According to MACE-MPA-0 (machine-learned potential), ordered CeP0.5As0.5 (R-3m) has a stiffness matrix element C44 of 63.58 GPa, a ν (Hill average) of 0.214, a vL (polycrystal) of 4.472 km s⁻¹, a transverse sound velocity vt of the polycrystalline aggregate of 2.698 km s⁻¹ and a θD from elastic constants of 302.2 K. At the HSE03 level, ordered ZnS0.4Se0.4Te0.2 (Imm2) shows a calculated lowest direct bandgap of 1.984 eV. In the lab, GaS (P63/mmc) shows a refractive index of 2.715 (at 633 nm). In the lab, GaS (hexagonal, P63/mmc) shows an electronic permittivity of 6.7 (in the basal plane). At the GGA-PBEsol level, GaS (Pnnm) shows a mean electronic dielectric constant ε∞ of 8.830 and a directionally averaged long-wavelength refractive index of 2.972. According to GGA-PBEsol, an ordered Si0.5Sn0.5(1 0 0) slab (Pmm2) (6.3 Å film with H-terminated surfaces) has an ionization potential (IP) of 4.65 eV. At the WC level, a Ge2Sc2SeTe4(0 1 0) slab (Cm) (d_slab = 5.8 Å) shows an ionization potential (IP) of 5.04 eV. According to PW91, a neutral Ga vacancy (V_Ga) (next to 4 P) in AlGa2P2Sb (Imm2) (biaxially strained by -2.25% in the (001) plane (tetragonal {001}), cell of 30 atoms, relative to the elemental phases) (remark: doubtful: it includes the strain energy of another functional's geometry) has an E_f of 2.71 eV. According to EAM (force field), Co2Fe2Ni (Imm2) has a θD from elastic constants of 349.4 K. According to GGA-PBE, ordered Mg0.5Zn0.5O (P3m1) (ε_biaxial = -1%, strain plane (0001)) has a unit-cell parameter a of 3.267 angstrom and a c-axis lattice parameter of 5.260 angstrom. At the PBE+D3(BJ) level, an AsCd2Cl(11-20) slab (R3m) (d_slab = 6.6 Å) (remark: doubtful: it includes the strain energy of another functional's geometry) shows a surface energy σ of 0.32 J m⁻². According to GGA-PBEsol, TiHf2NbC4 (C2/m) has a calculated electronic band gap of 0.00 eV. At the revTPSS level, a neutral Ta vacancy (V_Ta) in N3Nb2Ta (P-62m) (supercell size: 36 atoms) shows a density of states within about 0.4 eV of the Fermi energy of 0.209 states/eV per atom. At the GGA-PBE level, a PbSc2(10-10) slab (P6_3/mmc) (d_slab = 17.8 Å) shows a mean NN distance of 3.008 angstrom, a film thickness (nucleus to nucleus) of 16.38 angstrom and a shortest interatomic distance d_min of 2.954 angstrom.